DFT results

With LDA (VASP, on a learned potential's structure, mesh ang: 32), we obtain for a Σ11(113) grain boundary in Rh with P for its roomy atom a segregation energy per point defect of -0.81 eV.
With HSE06 + spin-orbit coupling, we obtain for the P-for-Si substitution at plane 2, site 1 (4-fold coordinated by Si) in a-Ti0.50Si0.50-on-Si contact sample 14 an E_seg (bulk → site) of -0.85 eV and an electron barrier height shift of -0.110 eV.